First-principles data

Q: What does vdW-DF-cx give for Ba2SrTi3O9 (Pm)?
A: The effective mass of electrons is 0.66 m_e.

Q: What does r2SCAN+D3(BJ) give for InGaS2 (P-6m2)?
A: The effective mass of electrons is 0.19 m_e.

Q: What does DFT-PBEsol give for Cd4TeS3 (P-43m)?
A: The effective mass of electrons is 0.08 m_e.

Task: estimate the rev-vdW-DF2 result for GeF2 (P212121) (+1% biaxial strain in the (100) plane).
Answer: effective mass of electrons 1.18 m_e

Task: estimate the DFT-PBE result for TmVO4 (I41/amd) (+2% uniaxial strain along [110], other dimensions held) (remark: doubtful: the gap is so narrow that the bands may be inverted).
Answer: effective mass of electrons 7.24 m_e

Q: What does DFT-PBEsol give for KScAg4O4 (I-4m2) (at 5 GPa)?
A: The effective mass of electrons is 0.27 m_e.

Q: What does mBJ give for barium hexafluorostannate (BaSnF6) (R-3) ((0001) plane strained biaxially by +1.5%)?
A: The effective mass of electrons is 0.96 m_e.

Q: What does DFT-PBE give for KLiTa2O6 (R3) (+3% uniaxial strain along [0001], other dimensions held)?
A: The effective mass of electrons is 0.67 m_e.

Task: estimate the DFT (r2SCAN) result for CaCd2P2 (P-3m1).
Answer: effective mass of electrons 0.16 m_e

Q: What does DFT (r2SCAN) give for YSc3Ga2N6 (P3m1)?
A: The effective mass of electrons is 0.33 m_e.

Q: What does r2SCAN+D3(BJ) give for SnCl4 (P2/c) (remark: doubtful)?
A: The effective mass of electrons is 0.83 m_e.

Q: What does DFT (LDA) give for GeSi2O6 (C2)?
A: The effective mass of electrons is 0.59 m_e.